Simulation summary

Crystal & Case & Functional & Remark & ε(+1/0) − E_VBM, Si0.5Ge0.5 [eV] & ε(0/-1) − E_VBM, Si0.5Ge0.5 [eV] \\
\hline
interstitial H near the interface of SiO2 on Si0.5Ge0.5(001) strained to Si & 5.4 Å into the amorphous SiO2 from interface 1, bonded to 1 O at charge +1, bonded to 1 Si at charge -1 & DFT (r2SCAN) & one site in one model; one charge is only metastable; its depth differs with its charge; the same calculation in HSE06 missed its lab check & 0.63 & -0.35 \\